substrate-free HfO2 film with a thickness of 8 cation layers, cut parallel to the (011) plane of the polar Pca21 crystal, c as the polar axis, uptake of 1 HF per surface in a 37 Å² cell by r2SCAN+rVV10 (remark: not checked against measurements; it may have no barrier to the lower form; only metastable) => average bond distance in metal layer 7 counting from the positively polarised surface 2.121 Å, average bond distance in metal layer 8 counting from the positively polarised surface 2.079 Å
corundum (alumina), Hf at the Al position, +1 charge state, 1 × 10²⁰ defects per cm³, excluding scattering by free carriers, isotropic average by HSE06 (partly with r2SCAN force constants) + T-matrix and Boltzmann transport (remark: the same calculation in r2SCAN missed its lab check on dopants that give free carriers; the defect's scattering is probably a little low; may not be converged in the phonon mesh) => kL (T = 200 K) 38.4 W/(m·K), kL (T = 400 K) 19.3 W/(m·K), kL (T = 600 K) 13.5 W/(m·K)
the gas-phase reaction [AlMe2Et]2 → 2 AlMe2Et by a collision-limit estimate on ωB97M-V//PBE0-D3(BJ) (remark: not checked against measurements) => log10 of an upper bound on the high-pressure rate constant in s⁻¹ at 200 °C 12.4
gaseous Ag(O2CH), name: (formato)silver by ωB97M-V without VV10//ωB97X-D3(BJ) (remark: not checked against measurements) => mean static electronic polarisability 6.10 Å³
amorphous InGaZnO_x (In/Ga/Zn molar ratio 1/1/2), O atom (bonded to 2 In and 1 Ga; 2.99 Å from the defect) at an O vacancy holding one H (charge +1; as H on metal; the missing O was bonded to 1 In, 1 Ga and 2 Zn; nearest metals Zn at 1.6 Å, In at 2.0 Å, Ga at 2.5 Å, Zn at 3.1 Å and Zn at 3.3 Å) by LAK on r2SCAN geometries (remark: such values missed their lab check; a learned potential made the glass; includes a lasting rearrangement of the glass) => ¹⁷O quadrupolar coupling constant C_Q 4.49 MHz
breaking of the silicon–silicon bond in Si(OH)3-SiH3 (a molecular model of silicon) by the F⁻ anion with the NH4⁺ cation in water, associative mechanism, 3 additional explicit waters, preformed etchant complex at 1 mol/L by r2SCAN-D4/SMD//B3LYP-D4 (remark: this method missed its lab check) => reactant-complex free energy at 25 °C, referenced to the free reactants 9.2 kJ mol⁻¹, ΔG of TS1 for Si-F bond formation at 25 °C with respect to the separate reactants 40.6 kJ mol⁻¹, ΔG(INT1, adduct) at 25 °C relative to separated reactants 25.2 kJ mol⁻¹, relative Gibbs energy of TS2 (Si-Si cleavage, 25 °C, separated reactants = 0) 55.1 kJ mol⁻¹, ΔG(separated reactants → Int2) at 25 °C, with the bond cleaved and a new substituent on the central atom 23.3 kJ mol⁻¹, Gibbs energy ΔG of transition state 3 (hydrogen transfer step) with respect to infinitely separated reactants at 25 °C 17.0 kJ mol⁻¹
a (100) superlattice of rutile TiO2 and HfO2, 3 and 1 cation planes in turn, stress-free, space group P2, the ideal rutile cell's axes, single domain at 0 K and fixed strain by r2SCAN+rVV10 with PBEsol's Born charges and ε∞ (remark: this method missed its lab check; the cell is polar, so this may be a frozen ferroelectric's response; undoped rutile TiO2 comes out much too soft) => average static dielectric constant 88.9, out-of-plane static dielectric constant 67.0, static εr (E ∥ a) 67.0, static εr along b 79.2, static dielectric constant along c 121
wurtzite GaN with Sr on 25% of the cation sites and Hf on 25% of the cation sites, stress-free, one quasi-random Ga24Sr12Hf12N48 cell by r2SCAN+rVV10 => mean Z* of N normal to the c axis -2.84 e, mean Z*zz of N (z ∥ c) -2.94 e
amorphous SiO2 with an areal OH density of 4.1 groups/nm², reaction O-H* + Si(nPr)Cl3 → O-SiCl3* + C3H8 (first ligand exchange), surface supercell of 1.45 nm² by RPBE//r2SCAN+rVV10 (remark: not checked against measurements; one patch of a glass that a learned potential made) => reactant adsorption energy (negative if bound) 0.44 eV, energy change on going from the separated reactants to the separated products -0.86 eV, E(adsorbed products) − E(separated reactants), before desorption -0.65 eV, energy needed to release the adsorbed product into the gas phase -0.20 eV
amorphous InGaZnO_x (In/Ga/Zn molar ratio 1/1/4), In atom (neighbours O at 2.13, 2.19, 2.21 and 2.33 Å; H at 1.80 Å; nearest metal Zn at 3.07 Å; 1.8 Å from the defect) at interstitial H (charge -1; as H on metal; nearest metals In at 1.8 Å, In at 2.0 Å, Zn at 3.0 Å, Zn at 3.0 Å and Zn at 3.2 Å) by HSE06 ΔSCF on r2SCAN geometries (remark: not checked against measurements; a learned potential made the glass; usually not the lowest form at this charge; includes a lasting rearrangement of the glass; without the cell's charged background, about 0.2 eV higher per unit of positive charge) => In 3d core-level binding energy shift relative to the In average in the defect-free film 0.23 eV
gas-phase dissociation Mg(OH)(OtBu) → Mg(OtBu) + OH by r2SCAN-D4//ωB97X-D3(BJ) (remark: not checked against measurements) => dissociation energy at 0 K 4.43 eV
wurtzite ZnO (space group P63mc), F on O's site, charge +1, no free-carrier scattering, 1e20 defects/cm³ by r2SCAN + T-matrix and Boltzmann transport (remark: this method missed its lab check on dopants that give free carriers; the defect's scattering is probably a little low) => lattice thermal conductivity perpendicular to the c axis at 300 K 39.1 W/(m·K), κL ∥ c at 300 K 42.1 W/(m·K)
the gas-phase ion-pair formation e⁻ + POBr2 → PBr2⁺ + O⁻ + e⁻ by ωB97M-V//ωB97X-D3(BJ) (remark: not checked against measurements) => 0 K thermochemical threshold energy 11.70 eV
diamond cubic Si (space group Fd-3m), Ge on Si's site next to interstitial Fe, charge +1, spin 3/2, about Cs symmetry, nucleus: Fe with 9 Si at 2.41 to 2.79 Å and 1 Ge at 2.83 Å, part of the defect and with the most spin by DD-PBE0 on HSE06 geometries => atomic spin population (Voronoi partitioning) 2.533 electrons
Ru/h-BN free-standing monolayer with a pentagon-heptagon grain boundary, tilt angle 21.8°, homoelemental N-N bonds (one Ru atom), binding site reached from above the sheet by r2SCAN+rVV10 (remark: this method missed its lab check) => height above the mid-plane of the sheet 1.80 Å
AlN(0001), with NH2 on three in four of the top Al atoms and NH3 on the rest, reaction N-H* + HfCp(NMe2)3 → N-Hf(C5H5)(NMe2)2* + HNMe2 (HfCp(NMe2)3 = (cyclopentadienyl)tris(dimethylamido)hafnium), 1.00 nm² cell, gas at 10 Pa by transition-state theory on HSE06-D3(BJ)//r2SCAN+rVV10 (remark: r2SCAN+rVV10 missed its lab check on sticking probabilities; an upper limit; the polar slab has an unscreened field; the product isn't quite the equation's) => Arrhenius Ea of the reaction from the adsorbed state at 250 °C 2.15 eV, log10(k/s⁻¹) from the adsorbed state at 250 °C -9.8, log10 of the reactive uptake coefficient at 250 °C -22.0
reaction Ni(CH2CHCH2)* + H* → Ni* + CH3CHCH2* on Ni-terminated δ-Ni2Si(100) (axes b < a < c) by harmonic transition-state theory on r2SCAN+rVV10//rev-vdW-DF2 (remark: the same calculation in rev-vdW-DF2 missed its lab check on barriers; the saddle is only one stage's, and another may be higher; DFT didn't follow the whole path) => 200 °C forward rate constant per site at unit coverages, log10(k/s⁻¹) 8.3, 300 °C forward rate constant per site at unit coverages, log10(k/s⁻¹) 9.1, 400 °C forward rate constant per site at unit coverages, log10(k/s⁻¹) 9.7, base-10 logarithm of the per-site reverse rate constant in s⁻¹ at 300 °C and unit coverages 9.8
O vacancy near the nitrided SiO2/4H-SiC interface (polar faces), 2.0 Å into the amorphous SiO2 film, measured from interface 1 (Si-polar (0001) surface of 4H-SiC in contact with nitrided SiO2), site with 2-fold coordination to Si by hybrid DFT (HSE06) (remark: one site in one model) => total spin moment in charge state +2 0.00 Bohr magnetons, shortest distance between Si atoms on opposite sides of the vacancy, charge state +2 4.51 Å
gaseous TiCl3(CO), name: carbonyltrichlorotitanium by ωB97M-V//ωB97X-D3(BJ) (remark: not checked against measurements) => first adiabatic ionization energy 8.32 eV
bare W(100), one impact of a neutral 8 eV He atom, incident along the normal, on a line that passes 0.46 Å from W at the top and 1.80 Å from W 1.5 Å below the top, slab at 0 K, at the moment of the greatest force on the projectile by r2SCAN molecular dynamics (remark: one trajectory, not a mean) => force felt by the impacting particle 33.1 eV/Å, rNN(projectile–W) 1.25 Å, projectile depth below the topmost host atom (negative if above) -1.14 Å, Ek(projectile) 0.82 eV
ZnInGaO4 (space group R3m), Ge on Zn's site, ordered model, charge +2, no free-carrier scattering, 1e20 defects/cm³, averaged over directions by r2SCAN + T-matrix and Boltzmann transport (remark: this method missed its lab check on dopants that give free carriers; the defect's scattering is probably a little low; the real, disordered material conducts heat much less well; probably a little high, from the phonon mesh) => loss of lattice thermal conductivity (LTC) at 300 K 16 %, increase in thermal resistivity at 300 K 7.4 m K/kW
Si(NHSiH3)2F-NHSiH3 + H3O⁺ acid hydrolysis reaction in water (Si–N cleavage, silicon nitride cluster model), 3 additional explicit H₂O, etchant at 1 mol L⁻¹, associative reaction path by ωB97M-V/SMD//B3LYP-D4 (remark: this method missed its lab check) => relative free energy ΔG of the adduct INT3 at 25 °C with the separated reactants as reference 6.8 kJ mol⁻¹, Gibbs free energy of the fourth transition state (Si-N bond cleavage) relative to the separated reactants at 25 °C 19.3 kJ mol⁻¹, Gibbs free energy change from the separated reactants to the product complex at 25 °C -32.8 kJ mol⁻¹
2H-tungsten disulfide, C at the S position, chemical potentials referenced to the elemental phases by r2SCAN+rVV10 with HSE06 band edges (remark: not checked against measurements) => formation energy ΔEf with the Fermi level at the center of the bandgap 3.65 eV, stable charge state q at midgap EF -1 e
θ-TaN(0001), with a full layer of NH in the places of the next N, surface Ta atom (bonded to 6 N; 4.1 Å below the surface's top heavy atom; one of 12 alike) by RPBE ΔSCF on r2SCAN+rVV10 geometries (remark: its lab check passed, but had no case like this; an idealized termination; the slab is probably too thin, so it may be 0.4 eV off) => ΔEB(Ta 4f7/2) relative to the substrate line -0.47 eV
monoclinic Pt13In9 (space group C2/m), structure optimized with r2SCAN, axes chosen so that a > c > b by r2SCAN + Boltzmann transport with a constant relaxation time (remark: this method missed its lab check on Hall coefficients for a constant mean free path; the mean Hall coefficient's sign depends on the scattering that is assumed) => orientationally averaged weak-field ordinary Hall coefficient at 295 K 0.589 ×10⁻¹⁰ m³/C
clean Mo(110), reaction Mo(NtBu)2(NMe2)2 → Mo(NtBu)2(NMe2)* + NMe2* (Mo(NtBu)2(NMe2)2 = bis(tert-butylimido)bis(dimethylamido)molybdenum), 1.54 nm² supercell, gas pressure 10 Pa by transition-state theory on r2SCAN+rVV10 (remark: this method missed its lab check on sticking probabilities; with estimated vibrations) => lg(r_net / s⁻¹) per site, competing pathways excluded, T = 150 °C 4.1, lg(r_net / s⁻¹) per site, competing pathways excluded, T = 250 °C 4.1, lg(r_net / s⁻¹) per site, competing pathways excluded, T = 350 °C 3.9, lg(r_net / s⁻¹) per site, competing pathways excluded, T = 450 °C 3.6
surface-bound CN on IrSi (011) in the b < a < c axis setting, Si-terminated by rev-vdW-DF2 (remark: this method missed its lab check) => formation energy relative to CH4(g), NH3(g) and H2(g) 2.37 eV
bond-breaking step that turns adsorbed AlH2I into adsorbed AlHI plus hydrogen adatom on Al/Ir-terminated IrAl(110) by RPBE//rev-vdW-DF2 (remark: a bond is so stretched that an adsorbate may be little more than its pieces) => reaction barrier measured from the adsorbed reactant 0.10 eV
alpha-gallium oxide, B at the Ga position, neutral, B relaxed off-center, directionally averaged by HSE06 (partly with r2SCAN force constants) + T-matrix and Boltzmann transport (remark: the same calculation in r2SCAN missed its lab check; the change in the bonds probably reaches beyond the atoms calculated) => kL (300 K, defect conc. 1e17 cm⁻³) 14.7 W/(m·K), kL (300 K, defect conc. 1e18 cm⁻³) 14.7 W/(m·K), phonon thermal conductivity at 300 K and a defect density of 1 × 10¹⁹ cm⁻³ 14.4 W/(m·K), lattice thermal conductivity at 300 K for a defect concentration of 1 × 10²⁰ cm⁻³ 12.4 W/(m·K), κph (T = 300 K, n_def = 1 × 10²¹ cm⁻³) 7.29 W/(m·K)
amorphous In2O3 (a-In2O3), O atom (neighbours In at 2.16 Å (which has 5 O), In at 2.19 Å (5 O), In at 2.19 Å (3 O), In at 2.29 Å (5 O); 3.61 Å from the defect) at an O vacancy holding one H (charge 0; as H on metal; the missing O was bonded to 3 In; nearest metals In at 2.1 Å, In at 2.5 Å, In at 2.5 Å, In at 3.3 Å and In at 3.6 Å) by DFT (r2SCAN) (remark: not checked against measurements; a learned potential made the glass; it may ionize in a larger cell; this form is never the stable one in HSE06) => oxygen-17 isotropic hyperfine coupling (HFC) -55.9 MHz, smallest-magnitude principal component of the oxygen-17 hyperfine interaction -47.9 MHz, principal value of A(¹⁷O) with the second-largest magnitude -48.0 MHz, largest-magnitude principal value of the ¹⁷O hyperfine tensor -72.0 MHz
OH-terminated wz-CoO(0001), 5.7 bridge-bonded OH per nm², a model for cobalt's native oxide, reaction [C6H6N]* + Ru(EtCp)2 → EtCp* + [C6H6N]Ru(EtCp) (Ru(EtCp)2 = bis(ethylcyclopentadienyl)ruthenium) at a full inhibitor layer of aniline (bound by aniline + OH* → C6H6N* + H2O; 3.6 per nm²), less one molecule per cell,, 1.40 nm² supercell, gas pressure 10 Pa by transition-state theory on optB88-vdW//r2SCAN+rVV10 (remark: not checked against measurements; from a constrained structure, not a true saddle; this method nearly closes the oxide's gap; with estimated vibrations) => lg(r_net / s⁻¹) per site, competing pathways excluded, T = 150 °C -30.8, lg(r_net / s⁻¹) per site, competing pathways excluded, T = 250 °C -23.5, lg(r_net / s⁻¹) per site, competing pathways excluded, T = 350 °C -19.3
rutile TiO2 supercell (8 formula units) containing 1 interstitial H plus 1 Al substituting for Ti, IrO2-clamped (110) epitaxial film, most stable arrangement identified, space group P1, ideal rutile axis convention with a ≤ b by PBEsol on r2SCAN+rVV10 geometries (remark: this method missed its lab check) => ε∞ along a 6.53, b-axis optical permittivity 6.63, optical-frequency dielectric constant for E ∥ c 6.88